Calculated properties

Crystal & Space group & Case & Theory & Remark & Result & experiment \\
\hline
tetragonal FeRuAg$_{2}$O$_{8}$ & No. 82 & - & PBEsol & - & atomic volume 11.9 Å³/atom & - \\
tetragonal Ba$_{2}$Ag$_{4}$BiAs$_{3}$ & No. 115 & neutral silver-on-arsenic antisite defect (4-fold site), 30-atom supercell & HSE06 & - & density of electronic states g(E) within roughly 0.4 eV on either side of the Fermi level 0.232 states/eV per atom & - \\
tetragonal Y$_{8}$InSn$_{5}$ & No. 82 & - & optB86b-vdW & - & density of electronic states g(E) within roughly 0.4 eV on either side of the Fermi level 0.607 states/eV per atom & - \\
Ba2CdP2 & Cmc21 & (110) surface, 12.9 Å film & PET-MAD-S 1.6 (machine-learned potential) & - & E$_{surf}$ 0.85 J/m^2 & - \\
tetragonal Mg$_{2}$ZnN$_{2}$ & No. 139 & - & PET-OMAD-S (machine-learned potential) & - & ΔE$_{f}$ -0.57 eV atom⁻¹ & - \\
BaGaSnSb3 & P21/m & (010) surface, 4.5 Å film & HSE06 & doubtful: this k-mesh is coarse for a metal & ionization potential (IP) 4.02 eV & - \\
V2CrCo & P4/mmm & Fe substituting for Co, 1 in 8 & r2SCAN & doubtful & density of electronic states g(E) within roughly 0.4 eV on either side of the Fermi level 0.745 states/eV per atom; spin polarisation in the vicinity of the Fermi level 62.26 %; total spin moment m$_{s}$ of the cell 7.801 μB; highest spin moment of any atom 1.270 μB & - \\
trigonal Cu$_{2}$FeAlO$_{4}$ & No. 164 & (10-10) surface, 12.2 Å slab & r2SCAN & - & highest spin moment of any atom 4.014 μB & - \\
monoclinic KCuH$_{2}$ & No. 12 & - & DD-r2SCANH & - & computed largest spacing between adjacent energy levels near the Fermi level 3.126 eV; computed energy of the lowest unoccupied state relative to the highest occupied state 3.126 eV & - \\
monoclinic Hf$_{3}$PTe$_{3}$ & No. 11 & neutral hafnium monovacancy (12-fold site), 28-atom supercell & BEEF-vdW & - & density of electronic states g(E) within roughly 0.4 eV on either side of the Fermi level 0.413 states/eV per atom & - \\
TaMo10 & C2/m & (110) surface, 8.3 Å film & r2SCAN & - & E$_{surf}$ 3.34 J/m^2 & - \\
trigonal MgYAlGe$_{2}$ & No. 156 & - & r2SCAN & - & density of electronic states g(E) within roughly 0.4 eV on either side of the Fermi level 0.128 states/eV per atom & - \\
IrInO4 & P2/c & - & SevenNet-l3i5 (machine-learned potential) & - & K$_{0}$ 157 GPa & - \\
tetragonal Ca$_{5}$Mg$_{4}$Al & No. 123 & (101) surface, 7.6 Å slab & r2SCAN & - & workfunction 2.92 eV & - \\
orthorhombic Sr$_{3}$Al$_{2}$Sn$_{2}$ & No. 71 & (100) surface, 6.7 Å slab & PET-OMat-S (machine-learned potential) & - & E$_{surf}$ 0.72 J/m^2 & - \\
trigonal Zr$_{3}$Ti$_{2}$NbN$_{6}$ & No. 156 & - & HSE06 & - & density of electronic states g(E) within roughly 0.4 eV on either side of the Fermi level 0.310 states/eV per atom & - \\
RbAgHgSe2 & C2/m & Mg substituting for Ag, 1 in 6 & r2SCAN & - & computed largest spacing between adjacent energy levels near the Fermi level 0.444 eV; computed energy of the lowest unoccupied state relative to the highest occupied state 0.000 eV & - \\
Cd7HgS7Se & R3m & neutral S vacancy (site 3 of 7), 48-atom cell, from the pure elements & PET-MAD-S 1.6 (machine-learned potential) & - & E$_{f}$ 3.02 eV & - \\
trigonal Ba$_{3}$Sr$_{2}$In$_{4}$ & No. 164 & (10-11) surface, 4.6 Å slab & r2SCAN & - & workfunction 2.61 eV & - \\
In10Sn4Bi & I4/m & Si substituting for In (8-fold site), 1 in 20 & r2SCAN & - & density of electronic states g(E) within roughly 0.4 eV on either side of the Fermi level 0.424 states/eV per atom & - \\
lakargiite (calcium zirconium trioxide) & - & - & r2SCAN & - & E$_{onset}$ (α = 10 μm⁻¹) 4.947 eV; R at 589 nm 12.78 %; refractive index at 589 nm 2.113; k at 589 nm 0.000; refractive index at 193 nm 2.481; k at 193 nm 1.230 & refractive index 2.06 (orthorhombic perovskite, at 589 nm, greatest principal value) \\
hexagonal CaLaPt$_{4}$In$_{2}$ & No. 187 & (11-20) surface, 9.2 Å slab & PBEsol & doubtful & density of electronic states g(E) within roughly 0.2 eV on either side of the Fermi level 0.434 states/eV per atom & - \\
CdAl4Sb4Se & Cm & - & r2SCAN & - & E$_{onset}$ (α = 10 μm⁻¹) 2.554 eV; R at 589 nm 32.29 %; refractive index at 589 nm 3.627; k at 589 nm 0.132; refractive index at 193 nm 1.062; k at 193 nm 2.273 & - \\
tetragonal Sr$_{2}$La$_{4}$Sn$_{3}$O$_{2}$ & No. 139 & - & r2SCAN & - & ΔE$_{f}$ -1.68 eV atom⁻¹ & - \\